Ti3NbMoAl in I4/mmm by DFT-r2SCAN => formation energy from the elements -0.17 eV per atom
Cu2CdSiO4 in C2/m by DFT (LDA) => formation energy from the elements -1.61 eV per atom
Ag7Al in Fm-3m by DFT-PBEsol => formation energy from the elements -0.05 eV per atom
SrCd2Si2 in I4/mmm by PBEsol+D3 (remark: doubtful: it includes the strain energy of another functional's geometry) => formation energy from the elements -0.27 eV per atom
ZrTaAlC in P6_3mc by DFT-r2SCAN => formation energy from the elements -0.71 eV per atom
NaHgSbS4 in I-4 by DFT (LDA) => formation energy from the elements -0.39 eV per atom
Ag5Cu3 in P4/mmm by DFT (LDA) (remark: doubtful: it includes the strain energy of another functional's geometry) => formation energy from the elements 0.06 eV per atom
Hf2TaC3 in P-3m1 by DFT (LDA) => formation energy from the elements -0.95 eV per atom
Ag6InSn in P-6m2 by DFT-r2SCAN => formation energy from the elements -0.01 eV per atom
MgGa4O7 in C2/c by r²SCAN+D3(BJ)-ATM (remark: doubtful: it includes the strain energy of another functional's geometry) => formation energy from the elements -2.24 eV per atom
CaMg2S3 in P-3m1 by DFT-r2SCAN => formation energy from the elements -1.91 eV per atom
CoCuAl in I4mm by PET-OMat-S (machine-learned potential) => formation energy from the elements -0.21 eV per atom
Hg2Zn2SSe3 in R3m by r²SCAN+rVV10 => formation energy from the elements -0.51 eV per atom
GeSn3Te3Se in Amm2 by DFT-PBEsol => formation energy from the elements -0.26 eV per atom
SrMgSi3 in I-4m2 by AM05+SOC (remark: doubtful: it includes the strain energy of another functional's geometry) => formation energy from the elements -0.17 eV per atom
AgCuHgSiS4 in I-4 by r²SCAN+SOC => formation energy from the elements -0.48 eV per atom
CaPdPtGe2 in I-4m2 by DFT-r2SCAN => formation energy from the elements -0.77 eV per atom
PdAuCuSn2 in P3m1 by PET-OMat-S (machine-learned potential) => formation energy from the elements -0.22 eV per atom
Ba2AuN in R-3m by LAK (remark: doubtful: it includes the strain energy of another functional's geometry) => formation energy from the elements -0.78 eV per atom
AgCuAl in I4mm by DFT-HSE06 => formation energy from the elements -0.12 eV per atom
Sr2Mg2PdPtSi4 in C222 by TM => formation energy from the elements -0.61 eV per atom
NiZnTe in F-43m by DFT-PBEsol => formation energy from the elements -0.20 eV per atom
YFe2P2 in I4/mmm by DFT-r2SCAN => formation energy from the elements -0.90 eV per atom
Ba2ZnSeO6 in Fm-3m by GAM => formation energy from the elements -1.45 eV per atom